Ga4AsSb3 [R3m], Si substituting for As, 1 in 4
functional: r2SCAN+D3(BJ)
remark: doubtful
density of electronic states g(E) within roughly 0.4 eV on either side of the Fermi level: 0.118 states/eV per atom

PdAu [R-3m], neutral oxygen in an interstitial position, under +1% of biaxial strain in the (0001) plane ({111} on the underlying cubic axes), 32-atom cell
functional: GGA-PBEsol
density of electronic states g(E) within roughly 0.4 eV on either side of the Fermi level: 0.638 states/eV per atom